Calculated properties

DFT (PBEsol) predicts that Ge2Ga2Te5 [P-3m1] (-1.6% biaxial strain in the (0001) plane) (remark: doubtful) has a near-Fermi-level density of states (DOS, window half-width ≈ 0.2 eV) of 0.408 states/eV per atom. DFT (PBE) predicts that a sheet of SnCuO2 (uniaxial ΔL/L_0 = -1.2% along the in-plane direction orthogonal to a shortest lattice vector) (remark: doubtful) has a near-Fermi-level density of states (DOS, window half-width ≈ 0.2 eV) of 0.257 states/eV per atom and an E_strained − E_unstrained of 1.055 meV atom⁻¹. RPBE predicts that NbMoN2 [P63/mmc] (-1.5% biaxial strain in the (0001) plane) has a near-Fermi-level density of states (DOS, window half-width ≈ 0.2 eV) of 0.318 states/eV per atom. RPBE gives CaHfCd6 [P4/mmm] (-1.6% uniaxial strain along [100]) a near-Fermi-level density of states (DOS, window half-width ≈ 0.2 eV) of 0.559 states/eV per atom.